Compound & Symmetry & Theory & Remark & Energy of hydrogen adsorption with the Heyd–Scuseria–Ernzerhof (HSE06) functional [eV] \\
\hline
(10$\bar{1}$0)-oriented Hf11 N24 Sc12 W1 surface & #187 & the study of adsorption in HSE06 (starting from r2SCAN's structures) & on one of two sides that nearly tie & -1.11 \\